| Crystal | Symmetry | Method | Formation energy from the elements [eV atom⁻¹] |
|---|---|---|---|
| CuBiSb<sub>2</sub> | P-3 | r2SCAN+rVV10 | 0.03 |
| YB<sub>3</sub>O<sub>6</sub> | P1 | r2SCAN+rVV10 | -2.96 |
| MgGa<sub>2</sub>C<sub>2</sub> | P3 | DFT (r2SCAN) | -0.07 |
| Ba<sub>3</sub>RhSe<sub>5</sub> | P-1 | DFT (r2SCAN) | -1.71 |
| LN-type ZnSnO<sub>3</sub> | - | r2SCAN+rVV10 | -1.82 |
| ZnMn<sub>2</sub>SiS<sub>5</sub> | P2<sub>1</sub> | r2SCAN+rVV10 | -0.94 |
| HoMnPS | P21/c | r2SCAN+rVV10 | -1.46 |
| BaHfSeS2 | Pnma | r2SCAN+rVV10 | -2.07 |
| Y<sub>2</sub>GeTe<sub>4</sub> | P4/mmm | r2SCAN+rVV10 | -1.04 |
| MnInAl<sub>2</sub> | P4<sub>2</sub>/mnm | DFT (r2SCAN) | 0.00 |
| CaAgCoF<sub>6</sub> | Pca2<sub>1</sub> | r2SCAN+U | -2.65 |
| BiRuO<sub>5</sub> | R-3c | r2SCAN+rVV10 | -0.79 |